According to ωB97X-D3(BJ), gaseous Ru(acac)2(cod) (name: bis(acetylacetonato)(1,5-cyclooctadiene)ruthenium) has a minimum center–ligand bond length r(Ru–O) of 2.063 Å, a maximum centre-to-ligand Ru–O distance of 2.077 Å, a Ru(center)–C(ligand) distance of 2.167 Å, an O-Ru-O bond angle (min.) of 79 degrees, a largest O–Ru–O bond angle of 165 degrees and a smallest O-Ru-cod angle of 98 degrees.